r²SCAN run on trigonal Ni2Al3 [P-3m1], Ti diffusion via vacancies, on the Al sublattice, in a pair with one Al vacancy finished: Bader charge on Ti in the most stable configuration = 1.41 e, Ti magnetic moment in the lowest-energy configuration = 0 Bohr magnetons, relaxation volume Ω_rel of the lowest-energy state = -1.8 Å^3, d_min(Ti-Ni) in the lowest-energy configuration = 2.39 Å, d_min(Ti-Al) in the lowest-energy configuration = 2.82 Å